[r2SCAN+U+rVV10] MgMnCl4 [R-3m] (remark: the magnetic order is undecided): net magnetic moment μ = 0.83 μB per atom
[r2SCAN+U] Li4Mn2Ti3V3O16 [P1]: calculated density = 3.90 g/cm³, energy relative to competing phases = 46 meV per atom
[DFT-r2SCAN] Sn5Te6 [R-3m]: calculated density = 6.27 g/cm³, energy relative to competing phases = -1 meV per atom, crystal binding energy relative to isolated atoms = 2.97 eV atom⁻¹, electronic DOS g(EF) = 0.44 per eV per atom
[G0W0@r2SCAN] Ge2P4Sr3 [P21/c], start: r²SCAN: min. Eg^dir (G0W0, r2SCAN start) = 1.79 eV, energy difference between the lowest direct and fundamental quasiparticle gaps (G₀W₀, r²SCAN starting point) = 0.02 eV
[DFT-r2SCAN] CHf2N [P4/mmm]: heat of formation = -1.56 eV atom⁻¹
[r2SCAN+rVV10] MoSn2 [P6222], (10-11) face: E_vac − EF = 4.33 eV
[time-dependent r2SCAN] Ru2MnAl [Fm-3m]: main EELS peak energy (TDDFT) = 26.7 eV
[DFT-HSE06] BiCu3Se4 [I-42m]: calculated density = 6.30 g/cm³, energy relative to competing phases = 41 meV per atom
[r2SCAN, under hydrostatic pressure] GeSi7 [P-43m]: bulk modulus under hydrostatic pressure = 94 GPa
[r2SCAN+U] CuO8W2Zn [P-1]: heat of formation = -1.91 eV atom⁻¹
[r2SCAN+rVV10] MgCN2 [R-3m]: calculated density = 2.48 g/cm³, energy relative to competing phases = -324 meV per atom, crystal binding energy relative to isolated atoms = 5.57 eV atom⁻¹
[DFT-r2SCAN] Cu2GaHf [P63/mmc], (10-13) face: E_vac − EF = 4.30 eV
[r2SCAN+U] FeNi2O6Sb [R3], temperature: 300: 4-phonon to total scattering rate ratio τ_4ph⁻¹/τ_tot⁻¹ for heat-carrying modes (phonon BTE, r2SCAN+U, 300 K) = 3.0 %, mean free path at which the normalized cumulative κph reaches 0.5 at room temperature in r²SCAN+U BTE calculations = 74.4 nm
[DFT-r2SCAN] Ag4Nd3Sn4 [Immm]: calculated density = 8.31 g/cm³, energy relative to competing phases = -35 meV per atom, electronic DOS g(EF) = 0.20 per eV per atom
[r2SCAN+rVV10] magnesium manganese silicate olivine: maximum on-site magnetic moment = 4.18 μ_B, Js = 0.00 T, energy by which FM order is favored over the best competing order = -25 meV per magnetic atom
[DFT-r2SCAN] MnPt2Si [Pmmm]: calculated density = 13.49 g/cm³, energy relative to competing phases = 204 meV per atom, crystal binding energy relative to isolated atoms = 5.34 eV atom⁻¹, electronic DOS g(EF) = 0.38 per eV per atom
[DFT-HSE06] Ba3Ga4O9 [P-1]: computed direct band gap = 4.76 eV, computed band-gap energy (incl. SOC) = 4.69 eV, calculated density = 5.15 g/cm³, energy relative to competing phases = -30 meV per atom
[a constant relaxation time in r2SCAN with spin-orbit coupling] rutile stannic oxide, temperature: 600, doping: 21: p-type Seebeck coefficient S (CRTA, p = 10²¹ cm⁻³, T = 600 K) = 100.6 uV/K
[DFT-r2SCAN] AgGaS4Sn [I-4]: heat of formation = -0.55 eV atom⁻¹
[r2SCAN+rVV10] Ag5Te3 [I4/mcm]: heat of formation = -0.01 eV atom⁻¹
[r2SCAN's bands fitted to HSE06's (with spin-orbit coupling)] Mg4Se5Zn [Cmc21], temperature: 900, bands: hse06, carriers: holes, doping: 19: band-gap energy of the bands employed, from HSE06 with spin-orbit coupling (SOC) = 3.27 eV
[r2SCAN+DMFT at 600 K with a fixed double counting, paramagnetic, with an assumed rate for phonons] Fe2Ni [Cmcm]: ρ(T = 600 K) calculated within DMFT = 81 μΩ·cm, thermopower at 600 K from DMFT = -0.3 uV/K
[DFT-r2SCAN] Fe3Ni12Rh [P4/mmm]: maximum on-site magnetic moment = 3.27 μ_B, Js = 1.22 T, spin polarization ratio at the Fermi energy (absolute value) = 58 %
[full matrix elements in PBEsol, on HSE06's bands] Al2Mg2Se3Te2 [P-3m1]: hole mobility calculated with full matrix elements = 20 cm²/(V s)